1. commensurately grown Si₀.₅Ge₀.₅ on the (001) surface of silicon, Ge vacancy (charge -2; 7.8 Å into the Si0.5Ge0.5 from the interface; nearest its centre are Si at 1.2 Å, Ge at 2.1 Å and Si at 2.1 Å) in a stack: PBEsol on HSE06 geometries (remark: atoms' shifts narrowly missed their lab check; one small model of the interface) initial-state Ge 2p binding-energy shift caused by the defect (one atom 3.8 Å from the defect's centre) -0.37 eV, initial-state Si 2p binding-energy shift caused by the defect (mean over 2 atoms 3.8 Å from the defect's centre, the lower in value of 2 sorts there) -0.49 eV, initial-state Si 2p binding-energy shift caused by the defect (one atom 3.8 Å from the defect's centre, the higher in value of 2 sorts there) -0.28 eV, initial-state Si 2p binding-energy shift caused by the defect (mean over 2 atoms 3.9 Å from the defect's centre) -0.48 eV, initial-state Ge 2p binding-energy shift caused by the defect (mean over 2 atoms 4.0 Å from the defect's centre) -0.50 eV, initial-state Ge 2p binding-energy shift caused by the defect (one atom 4.4 Å from the defect's centre) -0.35 eV
2. GeO₂/Ge(001) (model 2), Ge dangling bond (backed by three Ge) (charge -1; 2.0 Å into the Ge from the interface; nearest its centre are Ge at 0.0 Å, Ge at 2.5 Å and Ge at 2.5 Å) in a stack: PBEsol on HSE06 geometries (remark: atoms' shifts narrowly missed their lab check; one small model of the interface) initial-state Ge 2p binding-energy shift caused by the defect (one atom 4.2 Å from the defect's centre) -0.19 eV, initial-state Ge 2p binding-energy shift caused by the defect (mean over 2 atoms 4.3 Å from the defect's centre) -0.19 eV